Calculations on the reaction CH3NHCHC* → CH2NHCHC* + H* on Ni(111) with harmonic transition-state theory on optB88-vdW//rev-vdW-DF2 (remark: the same calculation in rev-vdW-DF2 missed its lab check on barriers) yield a decadic logarithm of the forward rate coefficient in s⁻¹ at 200 °C of 6.2, a decadic logarithm of the forward rate coefficient in s⁻¹ at 300 °C of 7.4, a decadic logarithm of the forward rate coefficient in s⁻¹ at 400 °C of 8.4 and a 300 °C reverse rate constant per site at unit coverages, log10(k/s⁻¹) of 7.7. With harmonic transition-state theory on r2SCAN+rVV10//rev-vdW-DF2, we obtain for the reaction Si(CH3)3(N(C(CH3)(NCH(CH3)2))(CH(CH3)2))* → iPr-amd* + Si(CH3)3* on Cu(111) (iPr-amd: N,N'-diisopropylacetamidinate) (remark: the same calculation in rev-vdW-DF2 missed its lab check on barriers; the surface itself rearranges) a decadic logarithm of the forward rate coefficient in s⁻¹ at 200 °C of -5.3, a decadic logarithm of the forward rate coefficient in s⁻¹ at 300 °C of -2.5, a decadic logarithm of the forward rate coefficient in s⁻¹ at 400 °C of -0.5, a 300 °C reverse rate constant per site at unit coverages, log10(k/s⁻¹) of -7.5 and a log10 of the reactive uptake coefficient per gas-surface collision at T = 300 °C of -11.0. With harmonic transition-state theory on rev-vdW-DF2, we obtain for the reaction AlCl4* → AlCl3* + Cl* on Al/Ni-terminated NiAl(110) (remark: this method missed its lab check on barriers) a decadic logarithm of the forward rate coefficient in s⁻¹ at 200 °C of 4.7, a decadic logarithm of the forward rate coefficient in s⁻¹ at 300 °C of 6.1, a decadic logarithm of the forward rate coefficient in s⁻¹ at 400 °C of 7.0 and a 300 °C reverse rate constant per site at unit coverages, log10(k/s⁻¹) of 2.4. With harmonic transition-state theory on optB88-vdW//rev-vdW-DF2, we obtain for formation of cyclo[C(CHC)CH(O)CHCHCHCH]* and H* from cyclo[C(CHCH)CH(O)CHCHCHCH]* on the Ru(10$\bar{1}$5) facet (remark: the same calculation in rev-vdW-DF2 missed its lab check on barriers) a decadic logarithm of the forward rate coefficient in s⁻¹ at 200 °C of 13.0, a decadic logarithm of the forward rate coefficient in s⁻¹ at 300 °C of 13.1, a decadic logarithm of the forward rate coefficient in s⁻¹ at 400 °C of 13.1 and a 300 °C reverse rate constant per site at unit coverages, log10(k/s⁻¹) of 5.5. Calculations on the reaction SiHBr* → SiH* + Br* on Si-terminated ZrSi2(021) (axes c < a < b) with harmonic transition-state theory on optB88-vdW//rev-vdW-DF2 (remark: the same calculation in rev-vdW-DF2 missed its lab check on barriers) yield a decadic logarithm of the forward rate coefficient in s⁻¹ at 200 °C of 9.9, a decadic logarithm of the forward rate coefficient in s⁻¹ at 300 °C of 10.3, a decadic logarithm of the forward rate coefficient in s⁻¹ at 400 °C of 10.6 and a 300 °C reverse rate constant per site at unit coverages, log10(k/s⁻¹) of 3.2. Calculations on the reaction MoO* → Mo* + O* on Mo(110) precovered with 10.7 O per nm² (1.12 nm² cell) with harmonic transition-state theory on optB88-vdW//rev-vdW-DF2 (remark: the same calculation in rev-vdW-DF2 missed its lab check on clean surfaces' barriers; the layer rearranges into a higher form than its reference, and a lower one may exist; an adsorbed state may be short-lived; the layer has a lower arrangement that the search missed; the saddle has no imaginary mode on a rigid slab; may be too fast, as any rise to the separated fragments isn't counted) yield a decadic logarithm of the forward rate coefficient in s⁻¹ at 200 °C of 3.2, a decadic logarithm of the forward rate coefficient in s⁻¹ at 300 °C of 4.9 and a decadic logarithm of the forward rate coefficient in s⁻¹ at 400 °C of 6.1. Calculations on the surface reaction cyclo[CH(SiH$_2$)CHCHCHCH](ads) → Cp(ads) + SiH$_2$(ads) on Si-terminated PtSi(011) in the b < a < c setting with harmonic transition-state theory on r2SCAN+rVV10//rev-vdW-DF2 (remark: the same calculation in rev-vdW-DF2 missed its lab check on barriers; a much lower path may exist) yield a decadic logarithm of the forward rate coefficient in s⁻¹ at 200 °C of 0.2, a decadic logarithm of the forward rate coefficient in s⁻¹ at 300 °C of 2.6, a decadic logarithm of the forward rate coefficient in s⁻¹ at 400 °C of 4.4 and a 300 °C reverse rate constant per site at unit coverages, log10(k/s⁻¹) of 6.1. Calculations on the reaction SiClN(CH3)2* → SiN(CH3)2* + Cl* on Si-terminated C54-TiSi2(111) with harmonic transition-state theory on optB88-vdW//rev-vdW-DF2 (remark: the same calculation in rev-vdW-DF2 missed its lab check on barriers) yield a decadic logarithm of the forward rate coefficient in s⁻¹ at 200 °C of 7.9, a decadic logarithm of the forward rate coefficient in s⁻¹ at 300 °C of 9.0, a decadic logarithm of the forward rate coefficient in s⁻¹ at 400 °C of 9.7 and a 300 °C reverse rate constant per site at unit coverages, log10(k/s⁻¹) of 11.4. With harmonic transition-state theory on rev-vdW-DF2, we obtain for splitting of CHCHO* into co-products HCO* and CH* on the (211) face of iridium (remark: this method missed its lab check on barriers) a decadic logarithm of the forward rate coefficient in s⁻¹ at 200 °C of 3.1, a decadic logarithm of the forward rate coefficient in s⁻¹ at 300 °C of 4.8, a decadic logarithm of the forward rate coefficient in s⁻¹ at 400 °C of 6.0 and a 300 °C reverse rate constant per site at unit coverages, log10(k/s⁻¹) of 0.0. With harmonic transition-state theory on RPBE//rev-vdW-DF2, we obtain for the reaction (MeCp)* → cyclo[C(CH2)CHCHCHCH]* + H* on Pt(111) a decadic logarithm of the forward rate coefficient in s⁻¹ at 200 °C of 4.6, a decadic logarithm of the forward rate coefficient in s⁻¹ at 300 °C of 6.1, a decadic logarithm of the forward rate coefficient in s⁻¹ at 400 °C of 7.2 and a 300 °C reverse rate constant per site at unit coverages, log10(k/s⁻¹) of 4.1. Calculations on the reaction Ta(NH)F5* → TaF5* + NH* on N-terminated ε-TaN(10-11) with harmonic transition-state theory on rev-vdW-DF2 (remark: this method missed its lab check on barriers; the barrier may be far too high, as the path may not begin at the reactant's lowest pose) yield a decadic logarithm of the forward rate coefficient in s⁻¹ at 200 °C of 6.2, a decadic logarithm of the forward rate coefficient in s⁻¹ at 300 °C of 7.4, a decadic logarithm of the forward rate coefficient in s⁻¹ at 400 °C of 8.3 and a 300 °C reverse rate constant per site at unit coverages, log10(k/s⁻¹) of 1.5. Calculations on the splitting of adsorbed Al(N(CH$_3$)$_2$)(C$_2$H$_5$) into surface-bound Al(N(CH$_3$)$_2$) and C$_2$H$_5$ fragments on the aluminum-terminated (110) face of Al$_3$Ti with harmonic transition-state theory on RPBE//rev-vdW-DF2 yield a decadic logarithm of the forward rate coefficient in s⁻¹ at 200 °C of 4.7, a decadic logarithm of the forward rate coefficient in s⁻¹ at 300 °C of 6.4 and a decadic logarithm of the forward rate coefficient in s⁻¹ at 400 °C of 7.5.